DFT results

Task: estimate the Boltzmann equation in r2SCAN, with Li's mass set to 1 result for Li2NiO4Sn [P2/m, no. 10] (temperature: 300, grain: 20, mass of: Li, mass: 1.0) (remark: without scattering by spins).
Answer: κ_l,b (300 K, BTE, r2SCAN, mass substitution on one element) 9.27 W/(m K), κ_ph ∥ c (300 K, phonon BTE, DFT-r2SCAN, modified mass for one element) 3.69 W/(m K) and mean LTC at 300 K and 20 nm grain size from BTE calculations with the r2SCAN meta-GGA after changing one element's atomic mass 3.66 W/(m K)

Task: estimate the Boltzmann equation in r2SCAN, with La's mass set to 45 result for orthorhombic lanthanum chromite (temperature: 300, mass of: La, mass: 45.0) (remark: without scattering by spins).
Answer: κ_l,b (300 K, BTE, r2SCAN, mass substitution on one element) 6.18 W/(m K) and κ_ph ∥ c (300 K, phonon BTE, DFT-r2SCAN, modified mass for one element) 8.52 W/(m K)

Q: What does Boltzmann equation in r2SCAN+rVV10, with Ni's mass set to 193.2 give for NiPtSe2Br2 [P-3m1] (temperature: 300, mass of: Ni, mass: 193.2) (remark: without scattering by spins)?
A: The κ_l,b (300 K, BTE, r2SCAN, mass substitution on one element) is 21.62 W/(m K) and the κ_ph ∥ c (300 K, phonon BTE, DFT-r2SCAN, modified mass for one element) is 0.57 W/(m K).

Task: estimate the Boltzmann equation in r2SCAN, with O's mass set to 79 result for VO [P63/mmc] (temperature: 300, mass of: O, mass: 79.0) (remark: without scattering by spins).
Answer: κ_l,b (300 K, BTE, r2SCAN, mass substitution on one element) 31.70 W/(m K) and κ_ph ∥ c (300 K, phonon BTE, DFT-r2SCAN, modified mass for one element) 46.87 W/(m K)